DFT results

## Zr2Ru3PdSi3 (#38), (010) facet, slab thickness = 16.3 Å
DFT-PBEsol results
surface energy: 2.50 J m-2

## CrRh3 (#221), (111) facet, slab thickness = 4.3 Å
DFT-PBEsol results
surface energy: 2.50 J m-2